First-principles data

With HSE06, we obtain for monoclinic CdCu2GeS2Se2 [#5] a formation energy of -0.5 eV/atom.

Calculations on CoPd2CuSn4 [P3m1] with PET-OMat-S (machine-learned potential) yield a formation energy of -0.3 eV/atom.